Calculated properties

Task: estimate the optB86b-vdW on r2SCAN geometries result for Rh on the B site in hexagonal B$_2$Ti (No. 191) (remark: not checked against measurements; may not be converged with the cell's size).
Answer: solution energy (against bulk Rh and bulk B) 5.84 eV

Q: What does r2SCAN+rVV10 on rescaled r2SCAN geometries give for F trapped at a vacancy of O in tetragonal O$_2$Ru (No. 136) (F adjacent to 3 Ru and 1 O, including the cost of creating the vacancy, HF as F source with H$_2$ as by-product, elemental reservoir for the removed O) (remark: not checked against measurements; run without spin, though r2SCAN would give the crystal moments)?
A: The solution energy (without zero-point energy) is 2.12 eV and the solution energy (with zero-point energy from r2SCAN) is 2.08 eV.

Q: What does PBEsol on r2SCAN geometries give for Re on the Ti site in cubic RuTi (No. 221) (Δμ$_i$ ≤ 0 and vacancy E$_f$ ≥ 0 as the only bounds on the rich limits, no limits from other compounds) (remark: not checked against measurements; may not be converged with the cell's size)?
A: The solution energy (Ru-rich, Re from bulk Re) is 0.88 eV and the solution energy (Ti-rich, Re from bulk Re) is 2.39 eV.

Q: What does RPBE on r2SCAN geometries give for Mn on Si's site in MoSi2 (I4/mmm) (rich limits set by the pure elements or spontaneous vacancies, ignoring other compounds) (remark: not checked against measurements; may not be converged with the cell's size)?
A: The solution energy (Mo-rich, Mn from bulk Mn) is 0.82 eV and the solution energy (Si-rich, Mn from bulk Mn) is 1.51 eV.

Task: estimate the PBEsol on r2SCAN geometries result for Rh on the C site in cubic CHf (No. 225) (Δμ$_i$ ≤ 0 and vacancy E$_f$ ≥ 0 as the only bounds on the rich limits, no limits from other compounds) (remark: not checked against measurements).
Answer: solution energy (Hf-rich, Rh from bulk Rh) 3.76 eV and solution energy (C-rich, Rh from bulk Rh) 4.98 eV

Q: What does optB86b-vdW on r2SCAN geometries give for Zn on the N site in hexagonal AlNTi$_2$ (No. 194) (remark: not checked against measurements)?
A: The solution energy (against bulk Zn and N2) is 7.55 eV.

Task: estimate the RPBE on r2SCAN geometries result for Y on the Si site in hexagonal Pd$_2$Si (No. 189) (energetically preferred site among the inequivalent ones) (remark: not checked against measurements).
Answer: solution energy (against bulk Y and bulk Si) 0.05 eV

Task: estimate the r2SCAN meta-GGA result for Rh on the Ni site in orthorhombic Ni$_2$Si (No. 62) (energetically preferred site among the inequivalent ones) (remark: not checked against measurements).
Answer: solution energy (against bulk Rh and bulk Ni) -0.37 eV

Q: What does PBEsol on r2SCAN geometries give for Sc on the Ti site in orthorhombic SiTi (No. 62) (Δμ$_i$ ≤ 0 and vacancy E$_f$ ≥ 0 as the only bounds on the rich limits, no limits from other compounds) (remark: not checked against measurements)?
A: The solution energy (Ti-rich, Sc from bulk Sc) is 0.20 eV and the solution energy (Si-rich, Sc from bulk Sc) is -1.51 eV.

Task: estimate the RPBE on r2SCAN geometries result for an excess Zn atom in non-crystalline W$_2$C (largest interstitial voids as initial sites, relaxed, arithmetic mean over sites) (remark: not checked against measurements; a learned potential made the glass; the glass settled further at some sites).
Answer: solution energy (against bulk Zn) 1.28 eV

Q: What does PBEsol on r2SCAN geometries give for Na on the Si site in cubic NiSi$_2$ (No. 225) (remark: not checked against measurements)?
A: The solution energy (against bulk Na and bulk Si) is 1.34 eV.

Task: estimate the r2SCAN meta-GGA result for Os on the Si site in orthorhombic Si$_2$Ti (No. 70) (Δμ$_i$ ≤ 0 and vacancy E$_f$ ≥ 0 as the only bounds on the rich limits, no limits from other compounds) (remark: not checked against measurements).
Answer: solution energy (Ti-rich, Os from bulk Os) 0.71 eV and solution energy (Si-rich, Os from bulk Os) 1.50 eV

Task: estimate the r2SCAN meta-GGA result for Pt on the C site in orthorhombic CMo$_2$ (No. 60) (Δμ$_i$ ≤ 0 and vacancy E$_f$ ≥ 0 as the only bounds on the rich limits, no limits from other compounds) (remark: not checked against measurements).
Answer: solution energy (Mo-rich, Pt from bulk Pt) 4.55 eV and solution energy (C-rich, Pt from bulk Pt) 5.05 eV

Q: What does r2SCAN+rVV10 on r2SCAN geometries give for an excess Ir atom in non-crystalline GeSe (+3 charge state, Fermi level at the middle of the gap, averaged over supercells using the most stable site in each) (remark: not checked against measurements; a learned potential made the glass)?
A: The solution energy (against bulk Ir) is 0.12 eV and the solution energy (against a free Ir atom) is -7.46 eV.

Q: What does PBEsol on r2SCAN geometries give for Ge on the C site in hexagonal AlCTa$_2$ (No. 194) (remark: not checked against measurements)?
A: The solution energy (against bulk Ge and diamond) is 4.87 eV.

Task: estimate the optB86b-vdW on r2SCAN geometries result for Cr on the W site in trigonal CW$_2$ (No. 162) (remark: not checked against measurements).
Answer: solution energy (against bulk Cr and bulk W) 0.04 eV

Task: estimate the PBEsol on r2SCAN geometries result for Na on the Si site in cubic RuSi (No. 221) (remark: not checked against measurements; may not be converged with the cell's size).
Answer: solution energy (against bulk Na and bulk Si) 1.79 eV

Q: What does PBEsol on r2SCAN geometries give for In on the vanadium site in trigonal NV$_2$ (No. 162) (remark: not checked against measurements)?
A: The solution energy (against bulk In and bulk V) is 4.24 eV.

Task: estimate the RPBE on r2SCAN geometries result for a Mn interstitial defect in hexagonal Zr (No. 194) (remark: not checked against measurements).
Answer: solution energy (against bulk Mn) 1.28 eV

Task: estimate the DD-PBE0 on r2SCAN geometries result for an extra Au atom in amorphous SiO2 (charge +2, Fermi level at mid-gap, mean over cells' lowest sites) (remark: not checked against measurements; a learned potential made the glass).
Answer: solution energy (against a free Au atom) 2.98 eV

Task: estimate the r2SCAN meta-GGA result for a C interstitial defect in tetragonal N$_3$Ta$_4$ (No. 139) (minimum-energy position, CN = 6 (C–Ta), via dissociation of CH$_4$ into dissolved C and free H$_2$) (remark: not checked against measurements).
Answer: solution energy (without zero-point energy) 0.95 eV and solution energy (with zero-point energy) 0.40 eV

Task: estimate the DD-PBE0 on r2SCAN geometries result for tantalum interstitial in hydrogenated silicon nitride glass (SiN:H), 20 at.% hydrogen (+4 charge state, Fermi level at the middle of the gap, averaged over supercells using the most stable site in each) (remark: not checked against measurements; the glass is a bond-switching model; the guest binds to a flaw of the glass in some cells).
Answer: solution energy (against a free Ta atom) -1.88 eV

Q: What does r2SCAN meta-GGA give for Ge on Sc's site in ScAl (Pm-3m) (rich limits set by the pure elements or spontaneous vacancies, ignoring other compounds) (remark: not checked against measurements)?
A: The solution energy (Sc-rich, Ge from bulk Ge) is 1.57 eV and the solution energy (Al-rich, Ge from bulk Ge) is 0.59 eV.

Q: What does r2SCAN meta-GGA give for an extra Mo atom in amorphous TaC (relaxed from the largest voids, mean over sites) (remark: not checked against measurements; a learned potential made the glass; an estimate, as the glass settled further at some sites; the glass settled further at some sites)?
A: The solution energy (against bulk Mo) is -0.24 eV.

Task: estimate the PBEsol on rescaled r2SCAN geometries result for a B interstitial defect in tetragonal Ta (No. 136) (minimum-energy position, CN = 7 (B–Ta), via dissociation of B$_2$H$_6$ into dissolved B and free H$_2$) (remark: the same calculation in r2SCAN missed its lab check on heats of solution).
Answer: solution energy (without zero-point energy) -0.31 eV and solution energy (with zero-point energy from r2SCAN) -0.63 eV

Task: estimate the r2SCAN meta-GGA result for an excess V atom in non-crystalline Si$_3$N$_4$ (+2 charge state, Fermi level at the middle of the gap, averaged over supercells using the most stable site in each) (remark: not checked against measurements; a learned potential made the glass; the guest binds to a flaw of the glass in some cells).
Answer: solution energy (against bulk V) 0.92 eV and solution energy (against a free V atom) -3.73 eV

Task: estimate the r2SCAN meta-GGA result for Sb on the N site in tetragonal NTi$_2$ (No. 136) (Δμ$_i$ ≤ 0 and vacancy E$_f$ ≥ 0 as the only bounds on the rich limits, no limits from other compounds) (remark: not checked against measurements).
Answer: solution energy (Ti-rich, Sb from bulk Sb) 4.64 eV and solution energy (N-rich, Sb from bulk Sb) 9.04 eV

Q: What does r2SCAN on r2SCAN+rVV10 geometries give for one NO molecule in amorphous SiBCN containing 8 atomic percent hydrogen (modeled as Si$_{28}$B$_{24}$N$_{54}$C$_8$H$_{10}$) (min.-energy site, 1 cell, d(center–nearest atom) = 3.01 Å in pristine glass, min. contact d(N···H) = 2.44 Å) (remark: not checked against measurements; the glass is a bond-switching model; the search can miss sites where the gas takes an electron or reacts; for the intact gas, which may also react with the glass)?
A: The solution energy (from the free gas, negative if bound) is -0.22 eV.

Task: estimate the RPBE on r2SCAN geometries result for K on the Al site in tetragonal Al$_3$Ti (No. 139) (most favorable crystallographically distinct site, rich conditions limited only by the pure elements or spontaneous vacancies, no other intermetallics or compounds included) (remark: not checked against measurements).
Answer: solution energy (Ti-rich, K from bulk K) 4.37 eV and solution energy (Al-rich, K from bulk K) 4.89 eV

Task: estimate the RPBE on r2SCAN geometries result for an extra B atom in amorphous Ni50Zr50 (relaxed from the largest voids, mean over sites) (remark: not checked against measurements; a learned potential made the glass).
Answer: solution energy (against bulk B) -0.87 eV and solution energy at the easiest hop's saddle (against bulk B) -0.03 eV

Task: estimate the optB86b-vdW on r2SCAN geometries result for interstitial Au in MoN (Pnma) (remark: not checked against measurements; the perfect host can distort, which makes this less sure; it pushes an atom of N off its site).
Answer: solution energy (against bulk Au) 9.00 eV

Task: estimate the r2SCAN meta-GGA result for an excess Rh atom in non-crystalline La$_2$O$_3$ (total cell charge 0, mean over cells of the lowest-energy site) (remark: not checked against measurements; a learned potential made the glass; the glass settled further in some cells; an electronic state is unsure).
Answer: solution energy (against bulk Rh) 1.77 eV and solution energy (against a free Rh atom) -3.63 eV